Simulation summary

At the rev-vdW-DF2 level, Rh(CH2CHCH2)(CO) adsorbed on Rh(100) shows a shortest bond from adsorbate Rh to surface Rh of 2.56 Å, a shortest bond from adsorbate C to surface Rh of 2.03 Å, a longest C-C bond length within the adsorbate of 1.47 Å, a longest Rh-C bond length within the adsorbate of 2.29 Å, a Rh-H bond length within the adsorbate of 1.94 Å and a C-H bond length within the adsorbate of 1.15 Å.